Computed values

Within r2SCAN ΔSCF on r2SCAN+rVV10 geometries, a Cl atom (in Cl4Ta; bonded to Ta, and to In of the surface) of reacted TaCl5 (split into Cl4Ta (on In and O) and Cl (on Ga)) on InGaZnO4 (amorphous, 6.9 surface OH per nm²) (coverage 0.86 per nm²) (remark: its lab check passed, but had no case like this; one small patch, and a learned potential made the glass; the surface is metastable, as it has a lower form; other products may be lower) is found to have a Cl 2p3/2 core-electron binding energy (CEBE) from the adsorbate-free substrate's vacuum level on a scale anchored to one measured line of 203.40 eV.
Within rev-vdW-DF2, the CF2C(O)CC(CF3)O/Cu(111) adsorption system (remark: this method missed its lab check) is found to have a ΔE_form (ref. H2O(g), CH4(g), HF(g), H2(g)) of 10.72 eV.
O2* dissociation to 2 O* on Ru(0001) pre-covered with 11.8 O atoms/nm² (1.02 nm² cell) was studied in RPBE//rev-vdW-DF2 (remark: not checked against measurements), where its reaction energy for separately adsorbed reactants and products equals -2.56 eV.
the gas-phase reaction C6H5NH2 + SiF(OSiH3)3 → HF + Si(OSiH3)3(NHC6H5) (second reactant: a molecular model of a fluoride; surface modeled: silica) was studied in transition-state theory with Eckart tunneling on r2SCAN-D4//ωB97X-D3(BJ) (remark: not checked against measurements), where its log10 k at 100 °C (high-pressure limit, k in cm³ molecule⁻¹ s⁻¹) equals -31.0, its log10 k at 200 °C (high-pressure limit, k in cm³ molecule⁻¹ s⁻¹) equals -28.1, its log10 k at 300 °C (high-pressure limit, k in cm³ molecule⁻¹ s⁻¹) equals -26.2 and its log10 k at 400 °C (high-pressure limit, k in cm³ molecule⁻¹ s⁻¹) equals -24.8.
Within r²SCAN, a pair made of platinum on a lattice site and oxygen in an interstitial position in diamond cubic Si (charge -1, Cs symmetry) is found to have an average O–Si bond length (2 bonds of the defect O, 64-site supercell, single k-point) of 1.625 angstrom and a total magnetic moment (spin contribution) of 1 μ_B.
Within DD-RSH-CAM, boron in an interstitial position in rutile TiO2 (P42/mnm) (remark: a lower state may be missing; this method missed its lab check) is found to have a (+3/+2) triple donor level above the valence band of 3.37 eV and a (+3/+2) triple donor level below the conduction band of 0.70 eV.
the gas-phase reaction Ru(hfac)2(CO)2 → Ru(hfac)2(CO) + CO (hfac: hexafluoroacetylacetonato) was studied in ωB97M-V//PBE0-D3(BJ) (remark: this method missed its lab check), where its enthalpy of bond dissociation at 298 K equals 164.1 kJ/mol, its ΔGr at 298 K and 1 bar equals 118 kJ/mol, its ΔGr at 500 K and 1 bar equals 86 kJ/mol and its ΔGr at 700 K and 1 bar equals 54 kJ/mol.
one Co atom on free-standing monolayer h-BN with a single B vacancy whose 3 rim atoms are replaced by O was studied in HSE06+rVV10 on r2SCAN+rVV10 geometries (remark: the same calculation in r2SCAN+rVV10 missed its lab check), where its binding energy at the most stable site, relative to the free atom (positive = bound) equals 0.45 eV, its penetration transition-state energy vs. free atom equals 1.95 eV, its energy at the most stable site relative to an adatom on the pristine sheet equals -0.18 eV and its transition-state energy for passing through the sheet, relative to an adatom on the pristine sheet equals 2.22 eV.